Calculations on an O DB (two Hf backbonds) + H near the a-HfO₂/ML-MoS₂ interface (1.2 Å into the amorphous HfO2 from interface 2) with r2SCAN+rVV10 (remark: one site in one model; this method missed its lab check) yield an oxygen-hydrogen bond length, charge state 0 of 0.965 angstrom, an O-H stretch harmonic vibrational frequency in the 0 charge state of 3749 cm^-1, an anharmonic O-H stretch vibration wavenumber, q = 0 of 3570 cm^-1, a harmonic O-D stretching-mode wavenumber in the 0 charge state of 2729 cm^-1 and an anharmonic O-D stretching frequency, charge state 0 of 2634 cm^-1.

With r²SCAN, we obtain for C_O-H complex near the a-Al₂O₃/a-In₃GaZn₂O₈ interface (2.3 Å into the amorphous In3GaZn2O8 from interface 1) (remark: one site in one model; the passivant doesn't stay bonded at the defect; its depth differs with its charge; this method missed its lab check) an oxygen-hydrogen bond length, charge state +7 of 0.971 angstrom, an O-H stretch harmonic vibrational frequency in the +7 charge state of 3668 cm^-1, an anharmonic O-H stretch vibration wavenumber, q = +7 of 3491 cm^-1, a harmonic O-D stretching-mode wavenumber in the +7 charge state of 2670 cm^-1 and an anharmonic O-D stretching frequency, charge state +7 of 2576 cm^-1.

Calculations on C_O-H complex near the a-SiO₂/a-InGaZnO₄ interface (6.4 Å into the amorphous InGaZnO4 from interface 2) with r²SCAN (remark: one site in one model; its depth differs with its charge; this method missed its lab check) yield an oxygen-hydrogen bond length, charge state +7 of 0.999 angstrom, an O-H stretch harmonic vibrational frequency in the +7 charge state of 3048 cm^-1, an anharmonic O-H stretch vibration wavenumber, q = +7 of 2677 cm^-1, a harmonic O-D stretching-mode wavenumber in the +7 charge state of 2219 cm^-1 and an anharmonic O-D stretching frequency, charge state +7 of 2026 cm^-1.